| compound | system | theory | remark | result |
|---|---|---|---|---|
| pre-reactive complex for the protonolysis reaction Rh(NH₂)₃F₃ + NH₃ → Rh(NH₂)₄F₂ + HF in the gas phase | in the doublet electronic state | ωB97X-D3(BJ) | spin-contaminated | ΔS(298 K, 1 bar) relative to separated reactants -134.6 J/(mol K); H–N bond length (additional bond between the reactants) 1.83 Å; order of the additional hydrogen-nitrogen bond between the two reacting species from Mayer analysis 0.12; net Hirshfeld charge on the first reactant moiety -0.05 e; α minus β electron population on the first reactant's atoms 1.00 |
| encounter complex for gas-phase formation of Ru(N(CH₃)₂)F₄ and SiH₃F from RuF₅ and SiH₃N(CH₃)₂ by ligand exchange | quartet spin state | ωB97X-D3(BJ) | - | ΔS(298 K, 1 bar) relative to separated reactants -201.9 J/(mol K); net Hirshfeld charge on the first reactant moiety -0.27 e; α minus β electron population on the first reactant's atoms 2.99 |
| intermediate in the gas-phase formation of RuH₂F₃ and BH₂F from RuHF₄ and BH₃ via ligand exchange | quartet, with both the old and the new bonds | ωB97X-D3(BJ) | - | ΔS(298 K, 1 bar) relative to separated reactants -146.6 J/(mol K); Ru–B bond length (additional bond between the reactants) 2.51 Å; order of the additional ruthenium-boron bond between the two reacting species from Mayer analysis 0.21; net Hirshfeld charge on the first reactant moiety 0.10 e; α minus β electron population on the first reactant's atoms 2.80 |
| the product complex of the gas-phase ligand exchange Ta((CH3)3CN)(N(CH3)2)3 + Al(CH3)3 → Ta((CH3)3CN)(N(CH3)2)2(CH3) + Al(N(CH3)2)(CH3)2 | singlet | ωB97X-D3(BJ) | - | ΔS(298 K, 1 bar) relative to separated reactants -230.7 J/(mol K); N–Al bond length (additional bond between the reactants) 1.94 Å; order of the additional nitrogen-aluminum bond between the two reacting species from Mayer analysis 0.60; net Hirshfeld charge on the first reactant moiety 0.24 e |
| an intermediate of the gas-phase oxidative addition Ru(CH2CHCH2)2 + Si2H6 → Ru(CH2CHCH2)2(SiH3)2 | singlet, with both the old and the new bonds | ωB97X-D3(BJ) | - | ΔS(298 K, 1 bar) relative to separated reactants -192.0 J/(mol K); Ru–H bond length (additional bond between the reactants) 1.72 Å; order of the additional ruthenium-hydrogen bond between the two reacting species from Mayer analysis 0.34; net Hirshfeld charge on the first reactant moiety 0.10 e |
| reactant complex of the gas-phase addition Ta((CH3)3CN)(N(CH3)2)3 + HCl → Ta((CH3)3CNH)(N(CH3)2)3Cl | multiplicity = 1 | ωB97X-D3(BJ) | - | ΔS(298 K, 1 bar) relative to separated reactants -119.2 J/(mol K); net Hirshfeld charge on the first reactant moiety 0.18 e |
| the reactant complex of the gas-phase oxidative addition IrCp + HCl → IrHCpCl | triplet | ωB97X-D3(BJ) | - | ΔS(298 K, 1 bar) relative to separated reactants -136.6 J/(mol K); net Hirshfeld charge on the first reactant moiety -0.21 e; α minus β electron population on the first reactant's atoms 1.91 |
| reactant complex of the gas-phase oxidative addition WCp2 + Cl2 → WCp2Cl2 | on the triplet surface | ωB97X-D3(BJ) | - | ΔS(298 K, 1 bar) relative to separated reactants -111.6 J/(mol K); net Hirshfeld charge on the first reactant moiety -0.07 e; α minus β electron population on the first reactant's atoms 1.99 |
| the reactant complex of the gas-phase protolysis SiF4 + (CH3)2NNH2 → SiF3NHN(CH3)2 + HF | singlet | ωB97X-D3(BJ) | - | ΔS(298 K, 1 bar) relative to separated reactants -175.5 J/(mol K); net Hirshfeld charge on the first reactant moiety -0.30 e |
| pre-reactive complex for the protonolysis reaction Sc(OH)Br₂ + H₂O → Sc(OH)₂Br + HBr in the gas phase | multiplicity = 1 | ωB97X-D3(BJ) | - | ΔS(298 K, 1 bar) relative to separated reactants -132.5 J/(mol K); net Hirshfeld charge on the first reactant moiety -0.25 e |
| pre-reaction complex of the gas-phase ligand exchange ZnCl₂ + SiH₂I₂ → ZnClI + SiH₂ClI | multiplicity = 1 | ωB97X-D3(BJ) | - | ΔS(298 K, 1 bar) relative to separated reactants -142.3 J/(mol K); Zn–I bond length (additional bond between the reactants) 2.95 Å; order of the additional zinc-iodine bond between the two reacting species from Mayer analysis 0.24; net Hirshfeld charge on the first reactant moiety -0.27 e |
| product complex of the gas-phase protolysis Rh(acac)(cod) + HN(CH3)2 → Rh(N(CH3)2)(cod) + Hacac | singlet; Hacac: acetylacetone (enol), acac: acetylacetonate, cod: 1,5-cyclooctadiene | ωB97X-D3(BJ) | - | ΔS(298 K, 1 bar) relative to separated reactants -170.7 J/(mol K); net Hirshfeld charge on the first reactant moiety 0.18 e |
| product complex of the gas-phase protolysis RuCp2 + PH3 → Ru(PH2)Cp + CpH | multiplicity = 1 | ωB97X-D3(BJ) | - | ΔS(298 K, 1 bar) relative to separated reactants -137.1 J/(mol K); net Hirshfeld charge on the first reactant moiety 0.17 e |
| the reactant complex of the gas-phase protolysis ZrF4 + CH3CH(CH3)OH → Zr(CH3CH(CH3)O)F3 + HF | singlet | ωB97X-D3(BJ) | - | ΔS(298 K, 1 bar) relative to separated reactants -155.7 J/(mol K); net Hirshfeld charge on the first reactant moiety -0.26 e |
| pre-reactive complex for the protonolysis reaction Al(OH)Cl₂ + H₂O → Al(OH)₂Cl + HCl in the gas phase | multiplicity = 1 | ωB97X-D3(BJ) | - | ΔS(298 K, 1 bar) relative to separated reactants -134.4 J/(mol K); net Hirshfeld charge on the first reactant moiety -0.30 e |
| product complex of the vapor-phase ligand redistribution TiI₄ + Ga(CH₃)₃ → Ti(CH₃)I₃ + Ga(CH₃)₂I | multiplicity = 1 | ωB97X-D3(BJ) | - | ΔS(298 K, 1 bar) relative to separated reactants -156.1 J/(mol K); I–Ga bond length (additional bond between the reactants) 2.66 Å; order of the additional iodine-gallium bond between the two reacting species from Mayer analysis 0.54; net Hirshfeld charge on the first reactant moiety -0.04 e |
| prereaction complex for gas-phase formation of RuH(CH₂CHCHCH₂)Br(CO)₂ from Ru(CH₂CHCHCH₂)(CO)₂ and HBr by oxidative addition (OA) | multiplicity = 1 | ωB97X-D3(BJ) | - | ΔS(298 K, 1 bar) relative to separated reactants -136.6 J/(mol K); net Hirshfeld charge on the first reactant moiety -0.18 e |
| reactant complex of the gas-phase abstraction Cu(Me-amd) + NH2 → Cu(CH3NC(CH2)NCH3) + NH3 | doublet; Me-amd: N,N'-dimethylacetamidinate | ωB97X-D3(BJ) | - | ΔS(298 K, 1 bar) relative to separated reactants -148.8 J/(mol K); Cu–N bond length (additional bond between the reactants) 1.79 Å; order of the additional copper-nitrogen bond between the two reacting species from Mayer analysis 1.09; net Hirshfeld charge on the first reactant moiety 0.24 e; α minus β electron population on the first reactant's atoms 0.69 |
| reactant complex of the gas-phase reaction Ru(cyclo[CHCHCHCHN])(EtCp) + Si(NH2)4 → Ru(cyclo[CHCHCHCHN])(NH2) + Si(NH2)3(cyclo[C(CH2CH3)CHCHCHCH]) | singlet; second reactant: a molecular model of an amino group; surface modeled: silicon nitride | ωB97X-D3(BJ) | - | ΔS(298 K, 1 bar) relative to separated reactants -161.4 J/(mol K); net Hirshfeld charge on the first reactant moiety 0.03 e |
| product complex of the vapor-phase ligand redistribution InH₂Cl + AlH₃ → InH₃ + AlH₂Cl | multiplicity = 1 | ωB97X-D3(BJ) | - | ΔS(298 K, 1 bar) relative to separated reactants -142.4 J/(mol K); In–Al bond length (additional bond between the reactants) 2.74 Å; order of the additional indium-aluminum bond between the two reacting species from Mayer analysis 0.33; In–H bond length (additional bond between the reactants) 1.94 Å; order of the additional indium-hydrogen bond between the two reacting species from Mayer analysis 0.37; H–Al bond length (additional bond between the reactants) 1.72 Å |
| reactant complex of the oxygen-transfer reaction IrCl₃ + N₂O → IrOCl₃ + N₂ in the gas phase | on the triplet surface | ωB97X-D3(BJ) | - | ΔS(298 K, 1 bar) relative to separated reactants -134.0 J/(mol K); net Hirshfeld charge on the first reactant moiety -0.19 e; α minus β electron population on the first reactant's atoms 1.99 |
| reactant-complex minimum on the gas-phase potential energy surface for the protolysis VCl₄ + (CH₃)₂NNH₂ → V(CH₃N(CH₃)NH)Cl₃ + HCl | in the doublet electronic state | ωB97X-D3(BJ) | - | ΔS(298 K, 1 bar) relative to separated reactants -182.1 J/(mol K); net Hirshfeld charge on the first reactant moiety -0.21 e; α minus β electron population on the first reactant's atoms 1.00 |
| reactant complex of the gas-phase oxidative addition Ir(Me-amd)(CO) + H₂O → IrH(Me-amd)(OH)(CO) | singlet; Me-amd: N,N'-dimethylacetamidinate | ωB97X-D3(BJ) | - | ΔS(298 K, 1 bar) relative to separated reactants -150.9 J/(mol K); net Hirshfeld charge on the first reactant moiety -0.24 e |
| prereaction complex for gas-phase formation of PtH(SiHCl₂)(CH₃)₂(CO) from Pt(CH₃)₂(CO) and SiH₂Cl₂ by oxidative addition (OA) | multiplicity = 1 | ωB97X-D3(BJ) | - | ΔS(298 K, 1 bar) relative to separated reactants -169.2 J/(mol K); Pt–Cl bond length (additional bond between the reactants) 2.54 Å; order of the additional platinum-chlorine bond between the two reacting species from Mayer analysis 0.24; net Hirshfeld charge on the first reactant moiety -0.06 e |